DFT results

aqueous [MoO2(C2HO4)2(C2H2O4)], distorted octahedral, singlet, ligand bound by 4 carboxyl O, protonated at carboxyl O ×4; ligand, in any protonation state: oxalate by B3LYP-D4/C-PCM with no outer waters → highest harmonic vibrational frequency 3676 cm⁻¹
[Pb(C2H5O7P2)(H2O)3]− in water, roughly square pyramidal, singlet, ligand bound by 2 phosphoryl O, protonated at alcohol O and phosphoryl O; ligand, in any protonation state: 1-hydroxyethane-1,1-diphosphonate by B3LYP-D4/C-PCM with no outer waters → highest harmonic vibrational frequency 3816 cm⁻¹
[ScF2(OH)(H2O)3] species in an aqueous medium, distorted octahedron, spin multiplicity 1 by B3LYP-D4/C-PCM with no outer waters → highest harmonic vibrational frequency 3836 cm⁻¹
[Ag(C3H3N2)2]− in water, linear, singlet, ligand bound by 2 ring N; ligand, in any protonation state: imidazole by B3LYP-D4/C-PCM with no outer waters → highest harmonic vibrational frequency 3245 cm⁻¹
[WO3(C2H4NO2)(C2H5NO2)]− in water, distorted octahedral, singlet, ligand bound by 1 amine N and 2 carboxyl O, protonated at amine N; ligand, in any protonation state: glycinate by B3LYP-D4/C-PCM with no outer waters → highest harmonic vibrational frequency 3562 cm⁻¹
[Cu(H2PO4)3(H2O)2]− in water, square pyramidal, doublet, ligand bound by 3 phosphoryl O, protonated at phosphoryl O ×6; ligand, in any protonation state: phosphate by B3LYP-D4/C-PCM with no outer waters → highest harmonic vibrational frequency 3816 cm⁻¹
[ReO2(C6H6O7)(OH)(H2O)] species in an aqueous medium, distorted octahedral, singlet, ligand bound by 1 alcohol O and 1 carboxyl O, protonated at carboxyl O ×2; ligand, in any protonation state: citrate by B3LYP-D4/C-PCM with no outer waters → highest harmonic vibrational frequency 3779 cm⁻¹